Compound; Case; Functional; Remark; Adsorption energy before reaction (negative if bound) [eV]; Reaction energy (from the separated reactants to the separated products) [eV]; Reaction energy (from the separated reactants to the adsorbed products, before desorption) [eV]; Desorption energy of the gaseous product [eV]
OH-terminated amorphous SiO2 (4.1 OH nm⁻²); "reaction O-SiH2Me* + H2O → O-SiHMe(OH)* + H2 (co-reactant's ligand exchange; following O-H* + SiH3Me → O-SiH2Me* + H2; the grafted Si is bonded to one O of the surface), 1.45 nm² supercell"; HSE06-D3(BJ)//r2SCAN+rVV10 with a CCSD(T) cluster correction; "not checked against measurements; one patch of a glass that a learned potential made"; -0.59; -1.21; -1.25; 0.04